DFT results

Crystal, Space group, System, Theory, Remark, Result
Co2 Mn1 Sn1, Fm-3m, "Pd substitutional on Mn (Pd_Mn), 1 out of 8", DFT-PBEsol, -, density of states within about 0.4 eV of the Fermi level 0.502 states/eV per atom; spin polarisation near the Fermi level 16.15 %; net spin moment of the cell 38.78 μB; largest spin moment on one atom 3.197 μB
O3 Sr1 Tc1, C2/m, "(100) facet, 12.2 Å thick film", HLE17, -, electron affinity 4.36 eV
MoAl, Fd-3m, "(110) surface, 4.4 Å film", DFT-r2SCAN, -, density of states within about 0.2 eV of the Fermi level 1.075 states/eV per atom
Fe3 N1 Ni1, Pm-3m, -, DFT-r2SCAN, -, computed band gap 0.00 eV
Al5 Cu1, P-3m1, "Ge substitutional on Al (Ge_Al) (site 3 of 3), 1 out of 20", DFT-r2SCAN, -, substitution energy 0.62 eV
ζ′-Au5Sn, -, "vanadium substitutional on Sn, 1 out of 4", PBEsol+DMFT, -, largest lasting moment of a d shell in the paramagnet 3.024 μB; largest instantaneous moment of a d shell 3.271 μB
fergusonite YNbO4, C2/c, "Hf substituting for Nb, 1 in 4", MACE-MPA-0 (machine-learned potential), -, substitution energy -0.75 eV
Ba1 Se3 Si1, C2/m, -, PET-OMAD-S (machine-learned potential), without LO-TO splitting, highest zone-center phonon 459 cm-1
C1 N5 Nb1 Ti5, P3m1, "neutral Ti vacancy (V_Ti) (site 5 of 5), 48-atom supercell", DFT-r2SCAN, -, density of states within about 0.4 eV of the Fermi level 0.341 states/eV per atom
B1 Ir1 N1 Sr1, P4/nmm, "(100) facet, 16.9 Å thick film", DFT-r2SCAN, -, density of states within about 0.2 eV of the Fermi level 0.440 states/eV per atom
1T-niobium(IV) selenide, -, "Ni substitutional on Nb (Ni_Nb), 11.1% Ni-doped", rVV10, -, density of states within about 0.4 eV of the Fermi level 0.568 states/eV per atom
Nb1 Ti2 Zn1, I4/mmm, "neutral Ti antisite on the Zn site (Ti_Zn), 36-atom supercell", HISS, -, density of states within about 0.4 eV of the Fermi level 0.677 states/eV per atom
Mg2ZnO3, P2/m, -, DFT-PBEsol, -, volume 9.5 Å³/atom
Co1 La1 P2 Pd1, P4/nmm, "(110) facet, 6.2 Å thick film", TM, doubtful: it includes the strain energy of another functional's geometry, surface energy 1.58 J/m2
Pt4 S3 Se7 Ti1, P3m1, "neutral Se antisite on the S site (Se_S) (site 3 of 3), 45-atom cell, chemical potentials of the pure elements", r2SCAN+D3(BJ), -, formation energy 0.05 eV
aluminium nitride, F-43m, "Na substitutional on Al (Na_Al), 1 out of 27", r2SCAN+rVV10, -, net spin moment of the cell 2 μB; largest spin moment on one atom 0.331 μB